Compound & Symmetry & System & Functional & Remark & Formation energy [eV per atom] \\
\hline
Au$_2$Cl$_5$IRb$_2$ & #1 & - & r2SCAN & - & -1.17 \\
MgSnN2 & P-6m2 & - & LDA & doubtful: it includes the strain energy of another functional's geometry & -0.40 \\
Cu$_2$S$_4$W & #111 & - & PBE+D3(BJ) & - & -0.46 \\
Cd$_3$HgSeTe$_4$Zn & #21 & - & SevenNet-0 (machine-learned potential) & - & -0.45 \\
AuPd & #166 & - & PBEsol & doubtful: it includes the strain energy of another functional's geometry & -0.03 \\
Mo$_3$S$_2$SeTe$_3$ & - & 2D form & r2SCAN & doubtful: it includes the strain energy of another functional's geometry & -0.56 \\
Al$_4$Ni$_3$ & #12 & - & LDA & doubtful: it includes the strain energy of another functional's geometry & -0.53 \\
H$_8$La$_5$O$_8$Y$_3$ & #115 & - & MACE-MPA-0 (machine-learned potential) & - & -2.35 \\
Mo$_2$Si$_6$W & #21 & - & PBEsol & - & -0.51 \\
CuLa$_4$O$_8$Pt & #65 & - & MACE-MPA-0 (machine-learned potential) & - & -2.77 \\
Hg3CdSeSTe2 & Cm & - & MACE-MPA-0 (machine-learned potential) & - & -0.26 \\
AsIn$_6$P$_4$Sb & #5 & - & PET-MAD-S 1.6 (machine-learned potential) & - & -0.33 \\